Computed values

Al5W (space group P6_322), sodium on the tungsten site, 1 out of 8; r²SCAN+SOC; substitutional energy: 3.23 eV
cadmium monosulfide (CdS) (space group R3m), (11-20) slab, t_film = 4.1 Å; HSE06; γ_surf: 0.32 J/m2
NiLaSiN (1 0 0) (space group P4/nmm), t_film = 5.7 Å; SevenNet-l3i5 (machine-learned potential); γ_surf: 1.09 J/m2
In2Te (space group P-3m1), neutral indium on the tellurium site, 54-atom host supercell, In-rich regime; OFR2 (remark: doubtful: it includes the strain energy of another functional's geometry); defect formation enthalpy ΔHf: 0.53 eV
Ga5In3As8 (space group P1), neutral vacancy on the arsenic sublattice (site 8 of 8), pure-element reservoirs, 32-atom supercell; PET-OMat-S (machine-learned potential); defect formation enthalpy ΔHf: 2.33 eV
Ti2Pt2Se3STe4 (space group P1); MACE-MPA-0 (machine-learned potential) (remark: doubtful: it includes the strain energy of another functional's geometry); energy of mixing ΔE_mix (reference states: TiPtSe2Te2 and TiPtS2Te2, both in space group Cm): -4.272 meV/atom
Fe5O8 (1 0 0) (space group C2/m), t_film = 14.3 Å; HSE06 (remark: doubtful: the run may have ended in a false, metastable or unconverged electronic or spin state); net magnetization: 1.28 μ_B/atom
In3ScC2S2 (space group R-3m); PBEsol; atomic volume: 16.2 Å³ per atom
NiPt2CoFe6 (space group P4mm); r²SCAN+rVV10 (remark: doubtful: it includes the strain energy of another functional's geometry); E_f: -0.18 eV atom⁻¹
BaGa (space group I4/mmm); r²SCAN (remark: doubtful: the cells may differ in a second way, such as a distortion that only some of them made, so their differences needn't come from the stated change); DOS near EF (about ±0.4 eV): 0.705 states/eV per atom
Pb2Ag5O6 (space group P-31m); LDA; DOS near EF (about ±0.4 eV): 0.117 states/eV per atom
YAl (space group Pm-3m); PBEsol; DOS near EF (about ±0.2 eV): 0.355 states/eV per atom; average electron speed at the Fermi level: 5.431 10⁵ m/s
Co3Ir3Nb2 (space group Amm2); PBEsol; net magnetization: 0.03 μ_B/atom
CaY4Pt5, (101) film, about 10 Å thick ({510} on the underlying cubic axes), with Ni for the outermost Pt; N12; DOS near EF (about ±0.2 eV): 0.610 states/eV per atom
Mn23C6 (space group Fm-3m), Re substituting for Mn (12-fold site), 1 in 23; r²SCAN (remark: doubtful); DOS near EF (about ±0.4 eV): 0.814 states/eV per atom; spin polarisation of the electronic states near the Fermi level: 2.38 %; net magnetic moment of the simulation cell (spin only): 22.44 Bohr magnetons; largest atomic spin magnetic moment: 3.505 Bohr magnetons
PdHf2H2 (space group I4/mmm), neutral vacancy on the palladium sublattice, pure-element reservoirs, 25-atom supercell; HSE06 (remark: doubtful: it includes the strain energy of another functional's geometry); defect formation enthalpy ΔHf: 2.61 eV